LAK on r2SCAN geometries predicts that an O atom (bonded to 1 Ga and 2 Zn; to 2 Ga and 2 Zn without the defect; 1.75 Å from the defect) at an O vacancy (charge +2; the missing O was bonded to 2 Ga and 2 Zn; nearest metals Ga at 2.0 Å, Zn at 2.4 Å, Ga at 2.8 Å, Zn at 2.9 Å and Zn at 3.3 Å) in amorphous In-Ga-Zn oxide (In:Ga:Zn = 1:4:1) (remark: such values missed their lab check; a learned potential made the glass) has a ¹⁷O quadrupolar coupling constant C_Q of -5.21 MHz.
ωB97M-V/SMD//B3LYP-D4 with no outer waters gives aqueous [Pt(C3H4N2)2(H2O)2]²⁺ (square planar, singlet, ligand bound by 2 ring N, protonated at ring N ×2; ligand, in any protonation state: imidazole) a Pt charge in Knizia's intrinsic atomic orbital scheme of 0.86 e, a mean intrinsic atomic orbital charge per imidazole ligand of 0.36 e, a mean net charge per inner-sphere water molecule in the intrinsic atomic orbital basis of 0.21 e and a maximum hydrogen IAO charge of 0.453 e.
r2SCAN gives Cd migration by the vacancy mechanism in ScAl (space group Pm-3m) (on Al's site, paired with a vacancy of Al) (remark: not checked against measurements; the whole cell distorts, so it may depend on the cell's size; an upper bound; activation energies built on it missed their lab check) a migration energy for three-dimensional diffusion of 2.78 eV and a peak energy of the highest impurity–vacancy exchange step, measured from the most strongly bound impurity–vacancy pair of 2.50 eV.
ωB97M-V/C-PCM//B3LYP-D4 predicts that H3O⁺-mediated Ti–O bond hydrolysis in Ti(OH)3–OTi(OH)3 (TiO2 cluster model) in aqueous solution (reactants plus 6 explicit H2O, etchant conc. 1 M, hydrolysis route) (remark: this method missed its lab check; the metal has fewer neighbors than in many solids, so may react far more easily than its film; the metal may hold too few waters; ωB97M-V's barriers on metals are below measured ones; forms with a further bridge, which can be much lower, were left out) has an overall free-energy barrier ΔG‡ (25 °C, largest climb from the reactants or any earlier minimum) of 55.1 kJ/mol and a log10 of the Eyring rate constant per bond (s⁻¹) at 25 °C and 1 M etchant of 3.1.
r2SCAN predicts that an O atom (bonded to 2 Ga and 2 Zn; 3.74 Å from the defect) at interstitial H (charge -1; as a hydroxyl; nearest metals Ga at 2.3 Å, Zn at 2.4 Å, In at 3.0 Å, Ga at 3.1 Å and In at 3.1 Å) in amorphous oxide with a metal composition of In:Ga:Zn = 1:1:2 (remark: not checked against measurements; a learned potential made the glass; it may ionize in a larger cell; metals trap two of the electrons, and in HSE06 such forms are almost never as stable as charge +1; without the cell's charged background, about 0.2 eV higher per unit of positive charge; with the core hole its sign may differ) has an initial-state oxygen 1s core-electron binding energy minus its mean value in the film without defects of 0.64 eV and an O 1s binding energy shift without final-state effects, relative to the same atom in the absence of the defect of -0.07 eV.
DD-r2SCAN + one-dimensional multiphonon theory with HSE06 coupling gives a chromium-for-indium substitution (Cr_In) in InP (spin magnetic moments of 3 and 4 μB in charge states 0 and -1, respectively) (remark: from an extrapolated curve; other routes probably dominate; such values missed their lab check badly, and real capture can be far faster) a direct multiphonon-emission cross section for conduction-band electron capture at 300 K, q = 0 of 4.8e-22 cm² and a direct multiphonon-emission cross section for valence-band hole capture at 300 K, q = -1 of 8.9e-24 cm².
HSE06 gives C on O's site next to Mg on Hf's site in HfO2 (space group Pca21) (charge +1, spin 1/2, on the O site with 3 Hf at a mean 2.10 Å, about C1 symmetry, nucleus: Hf with 7 O at 2.10 to 2.29 Å, 2.99 Å from the atom with the most spin) (remark: the electron may be partly the host's own) a net spin within the atom's Voronoi cell of 0.011 electrons, a local s-channel spin population (PAW-sphere projection) of 0.001 electrons, an integrated p spin density inside the atomic PAW sphere of 0.001 electrons and an integrated d spin density inside the atomic PAW sphere of 0.009 electrons.
PBE0-D3(BJ)//ωB97X-D3(BJ) gives the encounter complex of H2S with Ir(acac)(CO) before the gas-phase oxidative addition forming IrH(acac)(SH)(CO) (singlet; acac: acetylacetonate) (remark: not checked against measurements) an enthalpy minus the summed enthalpies of the isolated reactants, all at 298 K of -187.5 kJ/mol.